Simulation summary

- (110)-oriented monoclinic CsAuSnS3 surface (C2/m, monoclinic): r2SCAN+rVV10 γ_surf 0.18 J/m²
- (112)-oriented tetragonal SnBi surface (I-4m2, tetragonal): RPBE (remark: perhaps lowered by a distortion) γ_surf 0.19 J/m²
- hexagonal CaPd2Pt3 (P6/mmm, hexagonal): r²SCAN mean atomic volume 18.0 Å^3/atom
- rhombohedral Ca2Pt3Si (R-3m, rhombohedral), neutral platinum vacancy, μ_Pt at the Pt-rich limit: r2SCANh energy of formation 2.39 eV
- LiCeZnAs2 (P3m1), (11-20) surface: r2SCAN+rVV10 γ_surf 0.97 J/m²
- Y2NiRuO6 (P21/c), neutral O vacancy, O-rich: r²SCAN energy of formation 4.45 eV
- chalcopyrite copper aluminum diselenide: the study of doping limits (r2SCAN, against HSE06's band edges) depth of the n-type pinning level below the bottom of the conduction band 1.14 eV, p-type Fermi-level pinning energy above the valence-band maximum -0.29 eV, larger of the n-type and p-type doping limits 1.14 eV
- Ag5Au2Al (Pbam): r²SCAN volumetric mass density 11.72 g/cm3, decomposition energy (negative if stable) 32 meV atom⁻¹, cohesive energy of the solid 3.20 eV per atom, electronic DOS g(E_F) 0.25 per eV per atom
- tetragonal ordered TlIn0.5Ga0.5Te2 (I-42m, tetragonal), neutral gallium vacancy, μ_Ga at the Ga-rich limit: r2SCAN+rVV10 energy of formation 2.67 eV
- Dy3Ni3Cu (Cmcm): r²SCAN average formation energy E_f for a vacancy set 1.51 eV
- monoclinic ZnSnSbAs (Cc, monoclinic): HSE06 with spin-orbit coupling where it matters, averaged at 300 K, over all directions HSE06 mean hole effective mass m_h* 0.18 m₀
- B2 MnRh, compare: elements: GGA-PBEsol GGA-PBEsol bandgap E_g 0.00 eV
- tetragonal BeIn2Se4 (I-42m, tetragonal): r²SCAN E_b (hydrogenic donor) 23.9 meV, hydrogenic donor radius 29.7 Å, effective static dielectric constant seen by a point charge 10.2
- ilmenite-type NiMnO3 (R-3): r2SCAN+U bulk modulus B_0 206 GPa
- Ga24TiSi7C8N24 (Cm): r²SCAN ε_elec from r2SCAN 5.79
- tetragonal CaZn2Al2 (I4/mmm, tetragonal): r2SCAN+rVV10 mean atomic volume 18.8 Å^3/atom